formula	space group	functional	remark	ΔH_f [eV per atom]
Ca4Pt	Pm-3m, no. 221	SCAN	doubtful: it includes the strain energy of another functional's geometry	-0.5
TiAgGa	P4/nmm	HSE06	-	-0.2